{"formula": "SiC", "sg": "P63mc", "case": "F on C's site at the C core of the Frank partial of vacancy type, 4H polytype, Burgers vector 1/4[0001], line along ⟨11-20⟩, fault plane (0001), lowest core structure found, one defect per 12.3 Å of line", "xc": "DFT-r2SCAN", "shortest interatomic distance to F at the core in charge state +1 [Å]": 1.62, "Loewdin partial charge of the fluorine atom at the dislocation core, for overall defect charge +1 [e]": -0.46, "core-centre distance of the minimum-energy site, charge +1 [Å]": 2.3, "excess Voronoi volume, in the undecorated dislocation core, of the lowest-energy site for defect charge +1 [%]": -0.4}